Q: What does a mean-field microkinetic model on RPBE//rev-vdW-DF2 (worse than guessing on published processes) give for thermal ALD of Ir on Ir(111) from Ir(C2H4)2(acac), then H2O (doses: 10 Pa for 2 s then 100 Pa for 10 s, with 5 s purges, acac: acetylacetonate) (remark: this model missed its lab check; the model has no sink for the precursor's carbon, so any that stays limits growth; no growth of Ir; that may be false, as this functional puts deposition too far uphill)?
A: The net growth per cycle (GPC) of Ir at 100 °C is 0.00 atoms/nm², the net growth per cycle (GPC) of Ir at 200 °C is 0.00 atoms/nm², the net growth per cycle (GPC) of Ir at 300 °C is 0.00 atoms/nm² and the net growth per cycle (GPC) of Ir at 400 °C is 0.00 atoms/nm².